Computed values

formula	space group	case	functional	remark	result	observed
Ta2O5	Cmmm	N substituting for O (site 2 of 3), 5% N	GGA-PBE	-	a 3.890 Å; unit-cell parameter b 13.15 Å; c 3.894 Å; average distance from the impurity site to the 3 nearest atoms 2.091 Å; change in cell volume per atom 0.564 %	-
AlAsGa₃P₃	No. 160	neutral phosphorus vacancy (VP) (site 2 of 3), periodic cell with 32 atoms	TPSS	doubtful	net μ_spin per cell 0.156 μB; largest atomic spin magnetic moment 0.015 μB	-
AgIn₃Na₂S₆	No. 12	-	r2SCAN+D4	doubtful	electron band mass 0.40 m_0	-
Au₂Ti(110) slab	No. 139	4.8 Å thin film	DFT-LDA	doubtful	mean density of states in a window of roughly ±0.2 eV centred on E_F 0.926 states/eV per atom	-
Ge₅S₃Se₃Sn	-	2D slab	rev-vdW-DF2	doubtful	ionization potential 4.7 eV	-
L12 FeNi₃(111) slab	No. 221	4.1 Å thin film	revPBE	-	mean density of states in a window of roughly ±0.2 eV centred on E_F 1.185 states/eV per atom; spin polarization around the Fermi energy -67.17 %; largest atomic spin magnetic moment 2.923 μB	-
MgCdZn2S4	P3m1	-	GGA-PBE	-	computed bandgap 1.7 eV	-
LaCu3Ni2	Cmmm	-	DFT-LDA	-	isotropic aggregate V_P 5.023 km s⁻¹; polycrystalline transverse sound velocity 2.566 km s⁻¹; Debye temperature from elastic constants 354.2 K	LaCu3Ni2 (Haucke compound, P6/mmm): Debye temperature 322.9 K (polycrystal, calorimetric, low-temperature calorimetry)
AlLuN₃Sc(010) slab	No. 44	9.0 Å thin film	HSE06 hybrid DFT	-	CBM depth below vacuum 2.4 eV	-
HfSSe	No. 156	2D slab, 2-layer slab	HSE06@PBE	-	CBM depth below vacuum 4.7 eV	-
copper sulfate	No. 63	-	GGA-PBEsol	-	magnetization M 0.2 μB/atom	-
molybdenum mononitride	No. 194	-	rev-vdW-DF2	-	mean density of states in a window of roughly ±0.4 eV centred on E_F 0.412 states/eV per atom	-
Br₄Fe₃I₄Ni	-	2D slab	DFT-LDA	-	magnetization M 1.1 μB/atom	-
InP	-	(110) film, about 13 Å thick	GGA-PBE	-	computed E_g^dir 1.004 eV	-
ordered WS₀.₅Se₁.₅	No. 156	bismuth substitutional on sulfur (BiS), 1 of 4 replaced	PBE+D3(BJ)	-	a 3.263 Å; c 12.98 Å; average distance from the impurity site to the 3 nearest atoms 2.858 Å; change in cell volume per atom 3.841 %	-
AlAs₂B	No. 115	neutral arsenic antisite on the aluminum site (AsAl), periodic cell with 32 atoms	PBE+D3(BJ)	-	computed energy separation between the highest filled and lowest empty states 0.000 eV	-
body-centered cubic molybdenum(110) slab	-	11.1 Å thin film	r2SCAN meta-GGA	-	E_surf 3.1 J m-2	Mo (Im-3m): mean surface energy 1.96 J/m² (at melting point)
C₂HfN₅Zr₆	No. 1	neutral nitrogen vacancy (VN) (site 5 of 5), periodic cell with 28 atoms	GGA-PBE	-	avg. 1NN radial relaxation around the defect (+ outward, − inward) 0.065 Å; maximum atomic displacement in the host lattice 0.078 Å	-
Mg5ZnO6	Cmmm	(010) surface, 12.7 Å film	r2SCAN meta-GGA	-	CBM depth below vacuum 1.5 eV	-
MoS₂Se₂Ta	No. 156	neutral tantalum antisite on the molybdenum site (TaMo), periodic cell with 24 atoms	DFT-LDA	-	mean density of states in a window of roughly ±0.4 eV centred on E_F 0.474 states/eV per atom	-
AlZr₃	-	(111) thin film, ≈8 Å thick, Al → Tl substitution at the outermost Al sites	GGA-PBEsol	-	mean density of states in a window of roughly ±0.2 eV centred on E_F 1.673 states/eV per atom	-
AlGa₃Mg₂O₈	No. 166	-	SevenNet-l3i5+D3(BJ) (machine-learned potential)	-	volume per atom 10 A^3/atom	-
beta-germanium nitride(0001) slab	-	7.8 Å thin film	PET-MAD-S 1.6 (machine-learned potential)	-	E_surf 2.3 J m-2	-
roquesite (copper indium sulfide)	-	(110) surface, 7.9 Å thin film	WC	-	ionization potential 5.2 eV	CuInS2 (I-42d): ionisation energy 5.05 eV
r-boron nitride	-	2D slab, 2-layer slab	r2SCAN meta-GGA	doubtful	ionization potential 6.1 eV	-
MAX-phase CGaMo₂	-	tin substitutional on gallium (SnGa), with 25% tin and +1.2% equibiaxial strain parallel to (0001) in the ordered crystal's frame	GGA-PBEsol	-	a 3.068 Å; c 13.12 Å; average distance from the impurity site to the 12 nearest atoms 2.990 Å; change in cell volume per atom 1.593 %	-
ordered PtGe₀.₅Si₀.₅(100) slab	No. 51	9.9 Å thin film	GGA-PBE	-	⟨d_NN⟩ 2.474 Å; vertical distance between the film's topmost and bottommost nuclei 7.738 Å; smallest interatomic separation 2.429 Å	-
MgCd3Zn4O8	Cm	neutral Cd interstitial, 32-atom cell	GGA-PBEsol	-	maximum atomic displacement in the host lattice 2.181 Å	-
CIn₂Te	No. 160	-	PET-OMAD-S+D3(BJ) (machine-learned potential)	-	formation enthalpy 0.5 eV per atom	-
AuSScSe	No. 156	2D slab, 3-layer slab	DFT-LDA	doubtful	vacuum work function 5.4 eV	-
InP3O9	Cc	-	GGA-PBE	-	computed bandgap 4.4 eV	InP3O9 (phase not stated): band gap 5.6 eV
AlAsInP(11-20) slab	No. 160	6.1 Å thin film	HSE06@PBE	-	ionization potential 5.7 eV	-